crystal; case; theory; TS Ir···C distance (bond cleavage) [angstrom]; imaginary frequency of the transition state (magnitude, rigid slab) [1/cm]; Bader charge on the adsorbate in the transition state (net) [e]; ZPE difference between transition state and initial state [eV]
reaction Ir(acac)(CO)2* → Ir(acac)(CO)* + CO* on Ir(211); acac: acetylacetonate; rev-vdW-DF2; 2.34; 156; -0.47; -0.01